O6 Pb1 Sc2 Sn1 (space group R3) by SevenNet-l3i5 (machine-learned potential) -> lowest optical phonon at the zone centre (negative if imaginary) 76.79 cm⁻¹
Cu3 Sn4 (space group C2/m) by PET-OMat-S (machine-learned potential) -> volume 20.2 Å³ per atom
Cs2 I4 In1 Na1 (space group P2/m), biaxially strained by +3% in the (001) plane by DFT (PBEsol) -> calculated band gap 2.51 eV
Gd3AlC (space group Pm-3m), -2.4% biaxial strain in the (001) plane by DFT (PBEsol) -> net magnetic moment 4.24 μB per atom
Al2 Ga5 P3 Sb4 (space group R3m), biaxially strained by -1.5% in the (0001) plane by PET-OMAD-S (machine-learned potential) -> lowest optical phonon at the zone centre (negative if imaginary) 27.49 cm⁻¹
Nb3 W5 (space group P4/mmm) by DFT (PBEsol) -> resistivity from phonons at 300 K (in the basal plane) 4.640 μΩ cm, resistivity from phonons at 300 K (along c) 6.719 μΩ cm, electron-phonon coupling constant λ 0.264, electrons' mean free path at 300 K 17.89 nm
La2CdAl7 (space group P4mm) by DFT (PBEsol) -> elastic constant C44 36.67 GPa, Poisson's ratio (Hill average) 0.314, longitudinal speed of sound in a polycrystal 5.002 km/s, transverse speed of sound in a polycrystal 2.606 km/s, elastic Debye temperature 313.9 K
3R-TaSe$_2$, at a pressure of 2 GPa by HISS -> density of states within about 0.2 eV of the Fermi level 0.611 states/eV per atom, mean Fermi velocity 3.479 10⁵ m/s
Si2 Ti1 V2 (space group P4/mbm) by DFT (PBEsol) -> resistivity at 300 K 38.3 μΩ cm
Ag1 As1 Cl6 Cs1 (space group C2), under uniaxial strain of +0.5% in the [001] direction by DFT (r2SCAN) -> longest distance from Ag to its first shell of neighbours 2.497 Å
CsCl-type LuPd (space group Pm$\bar{3}$m) by DFT (PBEsol) -> elastic constant C44 45.08 GPa, Poisson's ratio (Hill average) 0.335, longitudinal speed of sound in a polycrystal 3.748 km/s, transverse speed of sound in a polycrystal 1.867 km/s, elastic Debye temperature 231.6 K
Ga2 S3 Te2 (space group C2/m) by HSE06+D3(BJ) -> formation energy -0.43 eV per atom
Rb2 Se1 (space group Fdd2) by DFT (r2SCAN) -> calculated band gap 2.22 eV
Al2 Ba1 Ga1 In1 Sr1 (space group Imm2) by hybrid DFT (HSE06) -> density of states within about 0.4 eV of the Fermi level 0.237 states/eV per atom, energy of mixing from BaSrGa2Al2 and BaSrIn2Al2 in the P4mm structure 6.032 meV/atom
Cl2 I2 K2 Mg1 (space group I4/mmm) by SevenNet-0 (machine-learned potential) -> formation energy -1.75 eV per atom
AlB2-type MgB$_2$ (space group P6/mmm), +3% [11$\bar{2}$0] uniaxial strain, lateral dimensions fixed by PET-OMAD-S (machine-learned potential) (remark: without LO-TO splitting) -> highest zone-center phonon frequency 717 cm⁻¹